Calculated properties

r²SCAN+rVV10 predicts that the 2D heterostructure HfSe$_{2}$/HfSSe has a binding energy per unit area of 13.86 meV/Å², a d$_{interlayer}$ of 3.438 angstrom and an interface dipole Δ of 0.003 eV.
r²SCAN+rVV10 predicts that NiSi(111) grown on Ba$_{2}$PbO$_{4}$(001) has a shortest film–substrate distance of 1.62 angstrom and an interface dipole Δ of 2.55 eV.
r²SCAN+rVV10 gives NdTe(100) grown on Ho(10$\bar{1}$1) a work of separation (WoS) of 1.53 J/m², a shortest film–substrate distance of 3.03 angstrom and a contact potential difference V$_{CPD}$ of -0.16 eV.
r²SCAN with HSE06 band edges predicts that the ScB$_{2}$–Si(111) interface (remark: this method failed its lab check) has an electron injection barrier of 0.23 eV and a hole injection barrier of 0.89 eV.
r²SCAN+rVV10 predicts that I4/m Ba2CaWO6(101) on R-3m GeSb2Te4(0001) has a work of separation (WoS) of 0.40 J/m², a shortest film–substrate distance of 3.13 angstrom and an interface dipole Δ of -1.22 eV.
r²SCAN+rVV10 gives SrHfO$_{3}$(101) grown on ZnGa$_{2}$Se$_{4}$(001) a work of separation (WoS) of 1.49 J/m², a shortest film–substrate distance of 1.93 angstrom and an interface dipole Δ of -1.54 eV.
r²SCAN with HSE06 band edges predicts that the Mo$_{3}$Ge–InP(100) interface (remark: this method failed its lab check) has an electron injection barrier of 0.29 eV and a hole injection barrier of 1.05 eV.
r²SCAN+rVV10 gives Sr$_{2}$ZnN$_{2}$(001) grown on PbSe(100) a work of separation (WoS) of 0.69 J/m², a shortest film–substrate distance of 2.40 angstrom and an interface dipole Δ of -2.00 eV.
HSE06 with spin–orbit coupling predicts that the InAs$_{1-x}$P$_{x}$ (x = 0.9375)/In$_{0.875}$Ga$_{0.125}$As$_{0.9375}$P$_{0.0625}$ heterojunction (substrate: InP(110)) has a CBM of the second layer relative to the first layer of -0.342 eV, a VBM of the first layer relative to the second layer of -0.511 eV, a computed E$_{g}$(first layer) of 1.313 eV and a computed E$_{g}$(second layer) of 0.460 eV.
r²SCAN with hybrid band edges gives Nb$_{0.6}$Si$_{0.4}$O$_{2.3}$ deposited on 4H-SiC (remark: a learned potential made the glass; this method failed a lab check: barrier for electrons) a conduction-edge offset (insulator minus the semiconductor) of 0.343 eV.
r²SCAN gives the ZrNi$_{2}$Si$_{2}$–diamond(110) interface an interfacial energy of 4.18 J/m².
r²SCAN+rVV10 predicts that CaTe(100) grown on cubic CdS(110) has a work of separation (WoS) of 0.40 J/m², a shortest film–substrate distance of 2.78 angstrom and an interface dipole Δ of -0.99 eV.